First-principles data

## amorphous InGaZnO4, Zn atom (bonded to 4 O; 3.96 Å from the defect) at an O vacancy (charge +2; the missing O was bonded to 2 In and 1 Zn; nearest metals In at 2.0 Å, In at 2.1 Å, Zn at 2.8 Å, Zn at 3.5 Å and Ga at 3.6 Å)
HSE06 on r2SCAN geometries results
remark: such values missed their lab check; a learned potential made the glass; includes a lasting rearrangement of the glass
C_Q(⁶⁷Zn): 33.2 MHz